Computed values

| crystal | symmetry | case | theory | remark | result |
|---|---|---|---|---|---|
| fluorite calcium difluoride | - | Be_{Ca} | HSE | the host's gap may be too narrow | (0/2-) level relative to the valence band maximum 9.07 eV; (0/2-) level's depth below the conduction band minimum 0.37 eV |
| rhombohedral LaAlO3 | R-3c | interstitial Cl | r²SCAN with HSE06 band edges | a lower state may be missing; r2SCAN misplaces the host's 4f levels; a charge may not be stable; the carriers may be the host's own; the host's gap may be too narrow; the guest may have taken a host atom's site | (3+/+) level relative to the valence band maximum 0.30 eV; (3+/+) level's depth below the conduction band minimum 5.02 eV |
| wurtzite gallium mononitride | - | (As_{N} + Fe_{Ga}) complex, in its lowest form at each charge | r²SCAN | not checked against measurements | acceptor ionization energy (0/-) 2.34 eV; shift per unit pressure of the (0/-1) defect level measured from the valence band edge, ET − EV 5 meV/GPa; d[EC − ε(0/-1)]/dP 30 meV/GPa |
| β-Ga2O3 | C2/m | Li on Ga's site next to Zn on Ga's site, in its lowest form at each charge | DD-r²SCAN | not checked against measurements | acceptor ionization energy (0/-) 2.34 eV; shift per unit pressure of the (0/-1) defect level measured from the valence band edge, ET − EV -6 meV/GPa; d[EC − ε(0/-1)]/dP 51 meV/GPa |
| 4H-carborundum | P6_3mc | (Ti_{Si} + v_{C}) complex, in its lowest form at each charge | DD-r²SCAN | not checked against measurements | (2+/+) level relative to the valence band maximum 0.95 eV; shift per unit pressure of the (+2/+1) defect level measured from the valence band edge, ET − EV -4 meV/GPa; d[EC − ε(+2/+1)]/dP 7 meV/GPa |
| orthorhombic tritantalum pentanitride | - | Ag_{Ta}, on the 8f site with 6 N neighbours at a mean 2.09 Å | HSE | less sure for a partly filled d or f shell; a charge may not be stable | (4+/2+) level relative to the valence band maximum 0.15 eV; (4+/2+) level's depth below the conduction band minimum 2.12 eV |
| zinc-blende GaAs | F-43m | Ir on Ga's site, net spin 0 μB at charge +2 and 1 μB at charge +1 | HSE | - | (2+/+) level relative to the valence band maximum 0.11 eV; (2+/+) level's depth below the conduction band minimum 1.24 eV |
| alpha-quartz germanium oxide | - | (Al_{Ge} + Y_{Ge}) complex, in its lowest form at each charge | DD-r²SCAN | not checked against measurements | acceptor ionization energy (0/-) 3.83 eV; shift per unit pressure of the (0/-1) defect level measured from the valence band edge, ET − EV 50 meV/GPa; d[EC − ε(0/-1)]/dP -3 meV/GPa |
| zinc-blende indium monophosphide | F-43m | Cu_{In} | r²SCAN+rVV10 with HSE06 band edges | less sure for a partly filled d or f shell; this method missed its lab check | (-/2-) level relative to the valence band maximum 0.80 eV; (-/2-) level's depth below the conduction band minimum 0.62 eV |
| monoclinic hafnium dioxide | P2_1/c | (Sn_{Hf} + H_{i}) complex, net spin 1 μB at charge -2 and 0 μB at charge -3 | HSE | one charge is never the lowest (negative U); the pair isn't bound at some charges | (2-/3-) level relative to the valence band maximum 4.37 eV; (2-/3-) level's depth below the conduction band minimum 1.35 eV |
| wurtzite aluminium nitride | P6_3mc | (Mg_{Al} + H_{i}) complex, net spin 1 μB at charge +1 and 0 μB at charge 0 | r²SCAN | one charge would lose its carrier to a band; this method missed its lab check | (+/0) level relative to the valence band maximum -0.19 eV; donor ionization energy (+/0) 5.10 eV |
| one Co interstitial in phosphorus-doped silica glass with one P per eight Si | - | mean over cells' lowest sites | r²SCAN | not checked against measurements; the glass is a bond-switching model | (2+/+) level relative to the valence band maximum 2.00 eV; (+/0) level relative to the valence band maximum 3.40 eV; acceptor ionization energy (0/-) 4.26 eV |